Na2Li2VO4 (Cmcm)
functional: PBE+U
ΔE_f: -2.13 eV per atom